1. rhombohedral gallium(II) sulfide (GaS) (R-3m), [11-20]–[0001] shear strain: +2.25%: HSE06+D3 lowest optical phonon at the zone centre (negative if imaginary) 74.85 cm⁻¹
2. monoclinic AlGa3Se4Te2 (Cm): r²SCAN lowest optical phonon at the zone centre (negative if imaginary) 43.39 cm⁻¹
3. Sr2Sb2O2S3 (C2/m): r²SCAN lowest optical phonon at the zone centre (negative if imaginary) -71.72 cm⁻¹, mean electronic relative permittivity 7.853, long-wavelength refractive index (mean over directions) 2.802
4. RbAuF6 (R-3): BEEF-vdW lowest optical phonon at the zone centre (negative if imaginary) 65.88 cm⁻¹
5. CdGaAsSe (R3m): r²SCAN lowest optical phonon at the zone centre (negative if imaginary) 45.38 cm⁻¹
6. orthorhombic calcium peroxide (CaO2) (Immm), P = 5 GPa: r²SCAN lowest optical phonon at the zone centre (negative if imaginary) 254.4 cm⁻¹
7. Sb4Te4I3Cl (Cm): rVV10 lowest optical phonon at the zone centre (negative if imaginary) 20.73 cm⁻¹
8. trigonal NaLiBe2Sb2 (P-3m1), [11-20] axis strained uniaxially by +3.6%: PBEsol lowest optical phonon at the zone centre (negative if imaginary) 49.79 cm⁻¹
9. hexagonal TaZnNi (P6_3/mmc): HSE06 lowest optical phonon at the zone centre (negative if imaginary) 85.07 cm⁻¹
10. tetragonal LiBaAlSb2 (I-4m2): PBEsol lowest optical phonon at the zone centre (negative if imaginary) 67.43 cm⁻¹, mean lattice thermal conductivity at 300 K 1.842 W/(m K), lattice thermal conductivity across the c axis at 300 K 2.031 W/(m K), lattice thermal conductivity along the c axis at 300 K 1.463 W/(m K), mean lattice thermal conductivity at 300 K with a single isotope of each element 1.855 W/(m K)
11. tetragonal InGa4P5 (I-4m2), constrained to the InGa4As5 lattice: PET-OMat-S+D3(BJ) (machine-learned potential) lowest optical phonon at the zone centre (negative if imaginary) 63.08 cm⁻¹
12. 15R-silicon carbide, [11-20] axis strained uniaxially by -1.6%: r²SCAN lowest optical phonon at the zone centre (negative if imaginary) 169.1 cm⁻¹
13. tetragonal SrPt3P (P4mm): PET-MAD-S 1.6 (machine-learned potential) lowest optical phonon at the zone centre (negative if imaginary) 79.38 cm⁻¹
14. monoclinic Ga2AlTe3 (C2/m), [010] axis strained uniaxially by -1.2%: r²SCAN+D3(BJ) lowest optical phonon at the zone centre (negative if imaginary) 42.55 cm⁻¹
15. orthorhombic chlorosilane (SiH3Cl) (Pmn2_1): rVV10 lowest optical phonon at the zone centre (negative if imaginary) 67.27 cm⁻¹
16. cubic MgRhPdGa (F-43m): optB88-vdW lowest optical phonon at the zone centre (negative if imaginary) 142.4 cm⁻¹